Computed values

Q: What does r2SCAN+rVV10 give for a parallel-stacked MoGe2N4 bilayer on the sliding path from AbBcBbA BcCaCcB to AbBcBbA CaAbAaC stacking (stacking sequence read from the bottom up, capital letters denote anions) (remark: this method missed its lab check)?
A: The Frenkel–Kontorova soliton width for a shear wall is 5.75 nm.

Task: estimate the optB86b-vdW result for a bilayer of BiTeBr (Br-Bi-Te from the bottom) on BiTeBr (Te-Bi-Br from the bottom) sliding from AbC AcB to AbC BaC stacking (stacking sequence read from the bottom up, capital letters denote anions) (remark: the same calculation in r2SCAN+rVV10 missed its lab check; sensitive to the choice of valence shells).
Answer: Frenkel–Kontorova soliton width for a shear wall 2.88 nm